{"compound": "KTlPb", "space_group": "P4/nmm", "method": "DFT (r2SCAN)", "hyperbolic bandwidth [eV]": 0.66, "metric chroma (C*)": 11, "L* value": 72, "a*": -6, "CIE b*": -10, "minimum principal-axis plasma energy ħω_p,min [eV]": 1.06}
{"compound": "Y3SrTe4", "space_group": "P63mc, No. 186", "method": "DFT (r2SCAN)", "hyperbolic bandwidth [eV]": 0.00, "metric chroma (C*)": 27, "L* value": 48, "a*": 27, "CIE b*": 5, "minimum principal-axis plasma energy ħω_p,min [eV]": 2.08}